| crystal | symmetry | system | functional | remark | result |
|---|---|---|---|---|---|
| monoclinic Ge₂Sn₃SiN₈ | Cm, #8 | - | DFT (PBE) | - | enthalpy of formation 0.1 eV/atom |
| (100)-oriented TiAl3-type VPd₃ surface | - | slab thickness = 7.6 Å | DFT (PBEsol) | - | net spin moment 0.2 μ_B/atom |
| monoclinic AlPSe₄ | C2, #5 | Se_P[0], 36-atom supercell, referenced to the pure elements | DFT (r2SCAN) | doubtful: it includes the strain energy of another functional's geometry | defect formation enthalpy ΔHf 2.4 eV |
| tetragonal PtLi₂H₂ | I4/mmm, #139 | - | SCAN | - | DOS near EF (about ±0.4 eV) 0.095 states/eV per atom |
| monoclinic Sn₃GeSi₂N₈ | Pm, #6 | V_N[0] (site 4 of 8), 28-atom supercell | DFT (PBE) | doubtful | theoretical widest gap in the density of states around EF 1.205 eV |
| (001)-oriented monoclinic LuGaO₃ surface | C2/m, #12 | slab thickness = 17.9 Å | DFT (r2SCAN) | - | electron affinity χ 4.3 eV |
| monoclinic BaTiO₃ | Pm, #6 | V_Ba[0], 30-atom supercell | DFT (PBE) | - | mean outward relaxation of the nearest neighbours around the defect 0.043 Å; maximum host-atom displacement 0.111 Å |
| (010)-oriented gamma-TeO₂ surface | - | slab thickness = 10.2 Å | DFT (PBEsol) | - | ionisation energy 5.8 eV |
| orthorhombic FeAl₆ | Cmcm, #63 | Oᵢ[0], 28-atom supercell | PBEsol+U | - | DOS near EF (about ±0.4 eV) 0.344 states/eV per atom |
| monoclinic ordered Ge₀.₇₅Si₀.₂₅ | Cm, #8 | V_Ge[0] (site 8 of 9), 36-atom supercell, Si-rich conditions | DFT (PBE) | - | defect formation enthalpy ΔHf 2.4 eV |
| ilmenite CdSnO3 | R-3 | (11-20) surface, 11.0 Å film | DFT (r2SCAN) | doubtful: it includes the strain energy of another functional's geometry | surface energy γ 1.4 J/m² |
| (112̄0)-oriented trigonal MgZnSSe surface | P3m1, #156 | slab thickness = 12.1 Å | DFT (PBE) | - | ionisation energy 6.0 eV |
| NbMoS₄ | - | two-dimensional (2D) nanosheet | DFT (PBE) | - | cell length a 3.279 Å; unit-cell parameter b 5.682 Å; mean nearest-neighbor separation 2.431 Å; distance between the outermost atomic planes 3.122 Å; mean bond length at the Nb site for 6-fold coordination 2.463 Å |
| α-GeTe | - | Au_Ge, 6.25% Au doping, -1.6% biaxial strain in the (0001) plane | DFT (PBEsol) | - | cell length a 4.096 Å; c 10.46 Å; mean distance between the dopant and its 6 nearest neighbours 2.922 Å; atomic volume change ΔΩ/Ω0 -1.089 % |
| triclinic SnGe₂S₂O₄ | P1, #1 | - | DFT (r2SCAN) | doubtful | enthalpy of mixing ΔH_mix from the C2 end members SnGe₂O₆ and SnGe₂S₆ 7.568 meV/atom |
| TaW | Cmmm | - | PW91 | - | DOS near EF (about ±0.2 eV) 0.750 states/eV per atom; Fermi-surface average of vF 6.388 10⁵ m/s |